DFT results

We ran r2SCAN+rVV10 with HSE06 band edges on substitutional Ag on the Sb site (AgSb) in orthorhombic antimony(III) selenide (on the 4c site with 6 Se neighbours at a mean 2.95 Å) (remark: less sure for a partly filled d or f shell; a charge may not be stable) and found that its charge-state transition level (+1/0) referenced to the VBM is 0.20 eV and its charge-state transition level (+1/0) under the CBM is 1.21 eV.
We ran r2SCAN+rVV10 on the band of the antisymmetric C-H stretch of CH3 bonded to N (the 3rd highest in wavenumber of 3 such; 3 modes per cell) at the reacting site after the step N-H* + Hf(NMe2)4 → N-Hf(NMe2)3* + HNMe2 on amorphous Si3N4 slab bearing 4.3 NH2 and 4.3 NH per square nanometer of surface (1.2 nm² cell) (remark: such values missed their lab check in r2SCAN+rVV10; one small patch, and a learned potential made the glass; the product may have lower forms) and found that its ω_harm (intensity-weighted mean) is 2942 cm⁻¹, its fundamental frequency in the Morse oscillator model is 2813 cm⁻¹ and its ω_harm (D in place of H) is 2177 cm⁻¹.
We ran PBEsol (partly with r2SCAN force constants) + T-matrix on Se at a substitutional site (SeSi) in elemental silicon-I (charge +1, 1 unpaired electron) (remark: not checked against measurements; leaves out scattering by the defect's spin or reorientation; from a small supercell, whose images affect the defect strongly) and found that its lowest phonon resonance frequency (sharp or broad resonance) in the scattering phase shifts is 2.8 THz.
We ran r2SCAN+rVV10//rev-vdW-DF2 on EtCpH adsorbed on Al-terminated Ni2Al3(10-11) (EtCpH: 1-ethylcyclopentadiene) (remark: the same calculation in rev-vdW-DF2 missed its lab check) and found that its adsorption energy E_ads (negative = bound) is -2.10 eV and its formation energy referenced to gas-phase CH4 and H2 is 5.92 eV.